Simulation summary

bare W(110), reaction MoO2Cl2 → MoOCl2* + O* at a full inhibitor layer of butanethiol (bound by BuSH → C4H9S* + ½ H2; 6.1 per nm²), 1.48 nm² cell; r2SCAN+rVV10 (remark: not checked against measurements; the inhibitors move aside, over an unknown barrier); reaction energy with the products still adsorbed, referenced to the separated reactants -3.27 eV
H-passivated Si(110) with a single H bonded to every outermost Si atom, reaction Si-H* + GeCl4 → Si-Cl* + GeHCl3, 1.25 nm² cell; rev-vdW-DF2//r2SCAN+rVV10 (remark: not checked against measurements); reaction energy with the products still adsorbed, referenced to the separated reactants -0.72 eV; energy of the separated products relative to the separated reactants -0.41 eV; energy cost of desorbing the volatile by-product 0.31 eV
pristine Cu(111), reaction Ru(PhEt)(Et-chd) → C16H21Ru* + H* (by C-H scission; Ru(PhEt)(Et-chd) = (1-ethyl-1,4-cyclohexadiene)(ethylbenzene)ruthenium), 1.48 nm² cell; optB88-vdW//r2SCAN+rVV10 (remark: not checked against measurements); reaction energy with the products still adsorbed, referenced to the separated reactants -0.26 eV
bare TiN(100) slab, reaction [C4H7O]* + Mo(CO)6 → [C4H7O]Mo(CO)5* + CO at a full inhibitor layer of butanal (bound by butanal → C4H7O* + ½ H2; 5.6 per nm²), less one molecule per cell,, 1.78 nm² cell; optB88-vdW//r2SCAN+rVV10 (remark: not checked against measurements); reaction energy with the products still adsorbed, referenced to the separated reactants 1.22 eV; energy of the separated products relative to the separated reactants 1.28 eV